Within rSCAN, ordered AlAs0.75Sb0.25 (space group Amm2, #38) is found to have a theoretical electronic band gap of 1.1 eV. Within r²SCAN+D3(BJ)-ATM, Au2 Cs2 K1 P2 Rb1 (space group Pm, #6) (remark: doubtful) is found to have a direction-averaged optical dielectric constant of 6.196 and a long-wavelength index of refraction (isotropic average) of 2.489. Within r2SCAN, Al1 Au1 Hf1 (space group P-6m2, #187) is found to have an electronic DOS in a window of about ±0.2 eV centered on the Fermi energy of 0.443 states/eV per atom, a mean carrier speed at the Fermi energy of 5.534 10⁵ m/s, a direction-averaged Drude plasma frequency of 4.656 eV, an ab-plane unscreened plasma frequency of 4.092 eV, a c-axis Drude plasma frequency of 5.617 eV and a (ρλ)_avg over directions of 13.76 10⁻¹⁶ Ω m². In4 Sr3 (space group Immm, #71) was studied in PBEsol (remark: doubtful: it relaxed to a cell whose proportions differ from the given one's by over 8%), where its minimum optical phonon frequency ω_min at the Γ point (imaginary modes negative) equals 40.14 cm^-1. Within PBEsol, Pd1 Ti2 W1 (space group P4/mmm, #123) is found to have a minimum optical phonon frequency ω_min at the Γ point (imaginary modes negative) of 124.3 cm^-1, a 300 K lattice-scattering resistivity in the basal plane of 15.58 μΩ·cm, a 300 K lattice-scattering resistivity along c of 25.95 μΩ·cm, an electron-phonon coupling strength λ of 0.369 and an electronic MFP λe (T = 300 K) of 7.042 nm. Al3 N2 Sb1 (space group P3m1, #156) was studied in HSE06, where its theoretical electronic band gap equals 0.0 eV. K1 Mn1 S2 (space group I-4m2, #119) was studied in PBEsol (remark: not the ground state), where its mean atomic volume equals 22 Å³/atom. ordered Ge0.25Si0.75 (space group P-6m2, #187) (-3% biaxial strain parallel to (0001), zero out-of-plane strain) was studied in SOGGA11-X, where its theoretical direct band gap equals 3.631 eV.